Crystal	Symmetry	System	Method	Result
Zn3V2O8	P-1	at 5 GPa	MACE-MPA-0 (machine-learned potential)	lowest optical-branch frequency at the BZ center (negative for an imaginary mode) 50.53 cm-1
tetragonal Pd$_{4}$PtAg$_{4}$ intermetallic	#139	+1% uniaxial strain along [001]	r2SCAN	lowest optical-branch frequency at the BZ center (negative for an imaginary mode) 99.16 cm-1
Li2MgZn	Fm-3m	-	PBEsol	lowest optical-branch frequency at the BZ center (negative for an imaginary mode) 136.8 cm-1; electron-phonon interaction constant lambda 0.499; electron mean free path (EMFP) at room temperature 9.420 nm
PtAu2	C2/m	+2.4% uniaxial strain along [100], other dimensions held	CHGNet 0.3.0 (machine-learned potential)	lowest optical-branch frequency at the BZ center (negative for an imaginary mode) 15.06 cm-1
tetragonal tantalum ruthenium silicide (TaRu$_{5}$Si$_{4}$)	#123	at 2 GPa	PBEsol	lowest optical-branch frequency at the BZ center (negative for an imaginary mode) 43.47 cm-1
Mg2STe	R3m	+4.5% biaxial strain in the (0001) plane	PBEsol	lowest optical-branch frequency at the BZ center (negative for an imaginary mode) 63.97 cm-1; direction-averaged lattice contribution to the thermal conductivity at room temperature 6.737 W m-1 K-1; κ$_{L}$ perpendicular to c at room temperature 7.191 W m-1 K-1; lattice thermal conductivity parallel to c (300 K) 5.828 W m-1 K-1; isotropic average of the lattice thermal conductivity tensor at room temperature in the absence of isotopic disorder 6.996 W m-1 K-1
AlB2P3	P3m1	at 12 GPa	r2SCAN	lowest optical-branch frequency at the BZ center (negative for an imaginary mode) 107.5 cm-1
β1-Cu$_{3}$Al	-	-	BLYP	lowest optical-branch frequency at the BZ center (negative for an imaginary mode) 135.6 cm-1
cubic ZrIrAgAl intermetallic	#216	-	SevenNet-l3i5 (machine-learned potential)	lowest optical-branch frequency at the BZ center (negative for an imaginary mode) 48.67 cm-1
MgAg2SnSe4	I-42m	+1% biaxial strain in the (100) plane, other dimensions held	PBEsol	lowest optical-branch frequency at the BZ center (negative for an imaginary mode) 32.47 cm-1
tetragonal lithium gallium sulfide (LiGaS$_{2}$)	#122	-	MACE-MPA-0 (machine-learned potential)	lowest optical-branch frequency at the BZ center (negative for an imaginary mode) 115.0 cm-1
antifluorite Li$_{2}$Te	-	-	r2SCAN	lowest optical-branch frequency at the BZ center (negative for an imaginary mode) 251.0 cm-1; average electronic part of the relative permittivity 4.558; mean long-wavelength refractive index 2.135; refractive index difference n$_{e}$ − n$_{o}$ 0.000
cubic ordered Sn$_{0.5}$Ge$_{2.5}$N$_{4}$	#216	+0.8% biaxial strain in the (001) plane	r2SCAN	lowest optical-branch frequency at the BZ center (negative for an imaginary mode) 147.6 cm-1; direction-averaged lattice contribution to the thermal conductivity at room temperature 29.20 W m-1 K-1; κ$_{L}$ perpendicular to c at room temperature 27.95 W m-1 K-1; isotropic average of the lattice thermal conductivity tensor at room temperature in the absence of isotopic disorder 30.57 W m-1 K-1
monoclinic PbCd$_{3}$Se$_{2}$Te$_{2}$	#8	-	PBEsol	lowest optical-branch frequency at the BZ center (negative for an imaginary mode) 45.05 cm-1
rhombohedral InB$_{3}$P$_{4}$	#160	at 10 GPa	PBEsol	lowest optical-branch frequency at the BZ center (negative for an imaginary mode) 37.87 cm-1
orthorhombic Zn$_{2}$CdS$_{2}$Se	#36	-	r2SCAN	lowest optical-branch frequency at the BZ center (negative for an imaginary mode) 51.17 cm-1; average electronic part of the relative permittivity 5.747; mean long-wavelength refractive index 2.397